Q: What does r2SCAN+rVV10 give for the reaction BCl* → B* + Cl* (decomposition of an adsorbed fragment; the group's Cl moves to a surface Ge atom that is bonded to its site) bridging neighbouring atoms of two dimers in one row (Si and Si) on otherwise clean Si₀.₅Ge₀.₅(001)-(2×1) coherently strained to Si (−2.0% strain) (2.36 nm² cell) (remark: a state with two lone dangling bonds may have a lower, spin-polarized form; one random arrangement of the alloy; the reference surface relaxed to a lower form)?
A: The r(Cl-Ge), bond formed, in the product geometry is 2.19 Å.

Task: estimate the r2SCAN+rVV10 result for the etch step (*O)2SiF2 + HCl(g) + NH3(g) → (*O)SiClF2 + *OH + NH3(g) (HCl breaking the Si-O back bond, with NH3 as the proton's relay; once the site has reacted with 1 HF) on SiO₂ (amorphous, OH surface density 4.1/nm²) (at the Si that starts bonded to F at 1.57, F at 1.58, O at 1.60 and O at 1.61 Å, whose 1.61 Å bond breaks, 1.45 nm² cell) (remark: this method missed its lab check on barriers; a higher saddle may lie on the way; one patch of a glass that a learned potential made; one site of one small amorphous model; the product is barely a minimum; the saddle covers only a later part of the step; the saddle covers only part of the step; the surface is metastable, as it has a lower form).
Answer: transition-state energy relative to the adsorbed products 0.01 eV

Q: What does DFT-HSE06 give for C on O's site with added H near the interface of amorphous SiO2 on amorphous InGaZnO4 (model 2) (1.7 Å into the amorphous SiO2 from interface 1) (remark: one site in one model; includes a wider rearrangement of the stack; an unsure charge correction; the passivant doesn't stay bonded at the defect; a nearby site is lower; a lower state of another sort isn't counted; not checked against measurements)?
A: The binding energy with respect to atomic H (positive = exothermic binding) at E_F = E_V of amorphous InGaZnO₄ is 4.21 eV and the E_b(H) at E_F = midgap of a-InGaZnO₄ (vs. free H atom, E_b > 0 means bound) is 2.90 eV.

Q: What does HSE06 on r2SCAN geometries give for a Ga atom (bonded to 4 O; 3.88 Å from the defect) at an O vacancy with one H 4.1 Å away (charge +1; as H on metal; the missing O was bonded to 2 Ga and 1 Zn; the metals nearest to the vacant site are Zn at 2.0 Å, Ga at 2.5 Å, Ga at 3.3 Å, In at 3.6 Å and In at 3.7 Å) in underdense amorphous InGaZnO₄ of density 4.75 g/cm³ (remark: such values missed their lab check; a learned potential made the glass; includes a lasting rearrangement of the glass; the sign means little, as η is near 1)?
A: The C_Q(⁷¹Ga) is 22.1 MHz.

Task: estimate the HSE06 ΔSCF on r2SCAN+rVV10 geometries result for a C atom (in C4H13N2Si; bonded to N and 3 C) of the adsorbed product of the step N-SiH2(NHtBu)* + NH2 → N-SiH(NH2)(NHtBu)* + H (earlier: SiH2(NHtBu)2 binds at N-H and loses NHtBu as tBuNH2) on β-Si₃N₄ (0001) with surface densities of 6.0 nm⁻² for NH₂ and 6.0 nm⁻² for NH (coverage 0.67 per nm²) (remark: its lab check passed, but had no case like this; the product may have lower forms).
Answer: E_B(C 1s) (adsorbate-free surface E_vac = 0, calibrated to one experimental line) 290.36 eV

Q: What does r2SCAN on r2SCAN+rVV10 geometries give for a free-standing (001) film of 6 cation layers cut from polar orthorhombic (Pca21) Hf0.5Zr0.5O2 (polar axis c, Hf and Zr in alternate planes, 1×2 cell, with 2 × (OH⁻ added on the positive face and H⁺ added on the negative face), doped with 2 Nd for Hf and 1 O vacancy per 53 Å² cell, dopants in the outermost cation layer at the polarization's positive face) (remark: the same calculation in r2SCAN+rVV10 missed its lab check; includes a lasting rearrangement of the host; the doped film is only metastable with the dopants in the middle; includes a rearrangement of a face with the dopants in the middle)?
A: The Nd dopant segregation energy from the center of the film (negative favors segregation) is -0.635 eV per Nd.

Q: What does transition-state theory with Eckart tunneling on CCSD(T)//ωB97X-D3(BJ) give for the bimolecular gas-phase exchange SiHCl₃ + GeH₄ → SiH₂Cl₂ + GeH₃Cl (remark: not checked against measurements; its basis overbinds saddles with such heavy atoms, so the barrier is probably too low)?
A: The log10(k_∞/cm³ molecule⁻¹ s⁻¹) at 100 °C is -42.4, the log10(k_∞/cm³ molecule⁻¹ s⁻¹) at 200 °C is -36.1, the log10(k_∞/cm³ molecule⁻¹ s⁻¹) at 300 °C is -32.0 and the log10(k_∞/cm³ molecule⁻¹ s⁻¹) at 400 °C is -29.1.

Q: What does optB88-vdW//rev-vdW-DF2 give for the reaction Ru(CH3)Cp(CO)2* → Ru(cyclo[CCHCHCHCH])(CH3)(CO)2* + H* on Ru(0001) precovered with 10.1 H per nm² (1.59 nm² cell) (remark: the same calculation in rev-vdW-DF2 missed its lab check on clean surfaces' barriers; the search may have missed a lower arrangement of the layer)?
A: The energy barrier for the surface reaction from the adsorbed initial state is 0.58 eV, the apparent activation barrier, referenced to the gas-phase reactant is -1.77 eV and the E_TS(covered) − E_TS(clean), both relative to the gas phase is 0.57 eV.

Task: estimate the DFT-r2SCAN result for an O atom (bonded to 3 In and 1 Zn; 2.75 Å from the defect) at interstitial H (charge +1; as a hydroxyl; nearest metals Zn at 2.2 Å, Zn at 2.5 Å, In at 2.7 Å, In at 2.8 Å and Zn at 2.8 Å) in amorphous In-Zn-O with In:Zn = 1:3 (remark: not checked against measurements; a learned potential made the glass; without the cell's charged background, about 0.2 eV higher per unit of positive charge; with the core hole its sign may differ).
Answer: initial-state O 1s binding energy relative to the average for oxygen in the defect-free film 0.14 eV and initial-state O 1s core-level binding energy shift relative to the same atom in the defect-free structure 0.09 eV

Q: What does r2SCAN on HSE06 geometries give for a pair made of O-site N and Zr-site Al (NO–AlZr) in monoclinic zirconium(IV) oxide (charge +3, spin 1/2, on the O site with 3 Zr at a mean 2.09 Å, about C1 symmetry, nucleus: O with 1 Al at 1.84 Å and 3 Zr at 2.21 to 2.28 Å, 2.63 Å from the atom with the most spin) (remark: the sign means little, as η is near 1)?
A: The ¹⁷O quadrupole coupling constant is 0.90 MHz.

Q: What does rev-vdW-DF2 give for 6L WS₂ with layer sequence AbA–BcB–CaC–BcB–CaC–AbA (bottom to top) (sites lettered from the bottom, anions in capitals) (remark: not checked against measurements)?
A: The difference in mean electrostatic potential at the atomic sites (layer 2 minus layer 1, counted from the bottom) is -52.3 mV, the difference in mean electrostatic potential at the atomic sites (layer 3 minus layer 2, counted from the bottom) is -60.1 mV, the difference in mean electrostatic potential at the atomic sites (layer 4 minus layer 3, counted from the bottom) is 59.9 mV, the difference in mean electrostatic potential at the atomic sites (layer 5 minus layer 4, counted from the bottom) is -60.8 mV and the difference in mean electrostatic potential at the atomic sites (layer 6 minus layer 5, counted from the bottom) is -68.8 mV.

Q: What does transition-state theory on HSE06-D3(BJ)//r2SCAN+rVV10 give for the reaction N2H4(g) + C2H5* → N2H3* + C2H6(g) (exchange with a surface group; the molecule's H atom bonds to the surface group's C atom, and the rest of the molecule stays on the surface) at a surface Ga atom on otherwise clean GaN(10-10) (a neighbouring N bears H, 1.32 nm² cell) (remark: not checked against measurements)?
A: The log10 of the number of barrier crossings per second per free site from the gas at 1 Torr, 700 °C is 1.7, the log10 of the number of barrier crossings per second per free site from the gas at 1 Torr, 900 °C is 1.7, the log10 of the number of barrier crossings per second per free site from the gas at 1 Torr, 1100 °C is 1.8, the log10(k/s⁻¹) from the adsorbed state at 700 °C is 3.5, the log10(k/s⁻¹) from the adsorbed state at 900 °C is 5.2 and the log10(k/s⁻¹) from the adsorbed state at 1100 °C is 6.5.

Q: What does r2SCAN ΔSCF on r2SCAN+rVV10 geometries give for a C atom (in C4H10N; bonded to 2 H, N and C; one of 2 alike) of reacted SiH2(NEt2)2 (split into C4H12NSi (on Si) and C4H10N (on Si)) on bare Si(100) in the p(2×2) buckled-dimer reconstruction (coverage 0.42 per nm²) (remark: not checked against measurements; other products may be lower)?
A: The C 1s binding energy shift relative to gas-phase SiH2[N(C2H5)2]2 (C bonded to 2 H, N and C) is -0.68 eV, the initial-state part of the C 1s shift (relative to C bonded to 2 H, N and C in gaseous SiH2(NEt2)2) is 0.85 eV and the final-state (screening) part of the C 1s shift (relative to C bonded to 2 H, N and C in gaseous SiH2(NEt2)2) is -1.53 eV.

Q: What does B3LYP-D4/C-PCM with 12 explicit outer waters give for [In(C₂H₄NO₂)₃] (solvent: water) (octahedral, singlet, ligand bound by 3 amine N and 3 carboxyl O; ligand, in any protonation state: glycinate)?
A: The d_av(In–O_carboxyl) is 2.228 Å, the mean indium–amine nitrogen bond length is 2.244 Å, the number of hydrogen bonds donated to outer-sphere water molecules is 6 and the H-bond count with outer waters (solute as acceptor) is 6.

Q: What does r2SCAN+rVV10//rev-vdW-DF2 give for Al(EtCp)(CH3)2 adsorbed on Al-terminated Ni2Al3(10-11) (remark: the same calculation in rev-vdW-DF2 missed its lab check on binding energies; an adsorbate's ring lies on the surface, and has nearly left its metal)?
A: The adsorption free energy in the harmonic approximation at 200 °C and 10 Pa is -0.68 eV, the adsorption free energy in the harmonic approximation at 300 °C and 10 Pa is -0.38 eV and the adsorption free energy in the harmonic approximation at 400 °C and 10 Pa is -0.08 eV.

Task: estimate the r2SCAN on HSE06 geometries result for Co on Sn's site in rutile SnO2 (space group P42/mnm) (charge +1, spin 1, about C2v symmetry, nucleus: O with 1 Co at 1.99 Å and 2 Sn at 2.28 Å, 1.99 Å from the atom with the most spin) (remark: the ground state is unsure; in a test radical the isotropic part was over 25% off the all-electron value).
Answer: isotropic ¹⁷O hyperfine constant A_iso -37.3 MHz and uniaxial hyperfine constant b of the oxygen-17 nucleus (A∥ = a + 2b) -47.3 MHz

Task: estimate the DFT-HSE06 result for La-site C (CLa) in hexagonal lanthanum sesquioxide (net spin 1 μB at charge 0 and 0 μB at charge -1, in a metastable form at charge 0) (remark: it has rearranged away from the named sites; one charge is never the lowest (negative U); one vibration describes it poorly; the host also self-traps holes; such barriers missed their lab check, and real ones can be far lower).
Answer: classical barrier to hole trapping by the defect in charge state -1, from configuration-coordinate curves 0.16 eV and hole capture barrier from Marcus theory (initial charge state -1) 0.07 eV

Task: estimate the optB88-vdW//rev-vdW-DF2 result for MoOF4 adsorbed on Mo(110) precovered with 10.7 NH per nm² (1.12 nm² cell) (remark: the same calculation in rev-vdW-DF2 missed its lab check on clean surfaces).
Answer: ΔE_ads (negative for stable adsorption) -2.61 eV

Q: What does DFT-HSE06 give for Mg on B's site next to interstitial H in h-BN (space group P63/mmc) (at the measured lattice, charge +1, spin 1/2, about C1 symmetry, nucleus: N with 2 B at 1.41 to 1.42 Å and 1 Mg at 1.96 Å, 2.69 Å from the atom with the most spin)?
A: The smallest-magnitude principal value of the ¹⁴N hyperfine tensor is 16.8 MHz, the ¹⁴N principal hyperfine coupling constant (middle by magnitude) is 17.7 MHz, the principal ¹⁴N hyperfine coupling constant of largest magnitude is 52.1 MHz and the core-polarization contribution to the ¹⁴N isotropic hyperfine coupling constant is -11.3 MHz.

Task: estimate the r2SCAN+rVV10 result for a regular aluminum–oxygen bond near the interface of amorphous Al₂O₃ on monolayer WSe₂ (1.8 Å into the amorphous Al2O3 from interface 1, total charge 0, reaction: among the atoms of Al-O + H2, a step that breaks Al-O and H-H and forms Al-H, Al-O and O-H) (remark: one path at one site in one model; a more direct path may be much lower; only H's modes are counted; not checked against measurements).
Answer: zero-point energy of the transition state minus that of the reactant state, with hydrogen 0.017 eV, ΔE_ZPE‡ (forward, D) 0.012 eV, ZPE correction to the reverse activation energy (H) -0.032 eV, ΔE_ZPE,rev (D) -0.022 eV, ΔZPE of reaction for H 0.048 eV and reaction ZPE change, products minus reactants, with D 0.034 eV

Q: What does DFT (LDA) give for perovskite SrHfO₃ with 1 La and 1 K co-substituted on the Sr site in 8 formula units (lowest arrangement found, stress-free, space group Pm, pseudocubic axes a ≤ b ≤ c) (remark: the same calculation in r2SCAN+rVV10 missed its lab check)?
A: The soft-mode frequency along the a axis is 128 cm-1, the soft-mode frequency (E ∥ b) is 202 cm-1, the soft-mode frequency along the c axis is 215 cm-1, the fraction of the a-axis ionic permittivity due to the soft mode is 0.12, the fraction of the b-axis ionic permittivity due to the soft mode is 0.08 and the Δε_soft/ε_ion along c is 0.11.

Task: estimate the transition-state theory on HSE06//r2SCAN+rVV10 with r2SCAN+rVV10's prefactor result for one gold atom adsorbed on a 1T-phase PtS₂ monolayer (remark: the same calculation in r2SCAN+rVV10 missed its lab check on barriers; only a scale, as the barrier is under 3 kT).
Answer: k_hop per path along the easiest direction (T = 25 °C) 9.2e+10 s⁻¹, k_hop per path along the easiest direction (T = 100 °C) 1.4e+11 s⁻¹, k_hop per path along the easiest direction (T = 250 °C) 2.3e+11 s⁻¹ and k_hop per path along the easiest direction (T = 400 °C) 3e+11 s⁻¹

Task: estimate the r2SCAN with half a core hole result for an O atom (neighbours Ga at 1.85 Å (which has 3 O), Zn at 1.93 Å (5 O), In at 2.07 Å (5 O); 2.33 Å from the defect) at an O vacancy (charge 0; the missing O was bonded to 1 In and 2 Ga; nearest metals Ga at 1.1 Å, Ga at 1.7 Å, In at 2.6 Å, In at 3.0 Å and Zn at 3.3 Å) in amorphous InGaZnO_x (In/Ga/Zn molar ratio 2/1/1) (1 eV broadening, energy scale calibrated to ZnO's measured peak) (remark: such values missed their lab check; a learned potential made the glass).
Answer: O K-edge XANES peak energy (peak 5 of 5) 542.7 eV

Task: estimate the r2SCAN+rVV10//rev-vdW-DF2 result for the reaction Si₃H₈* → SiH₃SiH₂* + SiH₃* on Si-terminated NbSi₂(10-12) whose surface already holds 7.8 CH₃ per nm² (1.53 nm² cell) (remark: the same calculation in rev-vdW-DF2 missed its lab check on clean surfaces' barriers; the saddle has no imaginary mode on a rigid slab; the surface itself rearranges; the layer rearranges into a higher form than its reference, and a lower one may exist; may include a further rebuilding of the surface; it binds differently on the clean surface; the clean surface's value is doubtful; further bonds break past the saddle).
Answer: E_TS(covered) − E_TS(clean), both relative to the gas phase 2.36 eV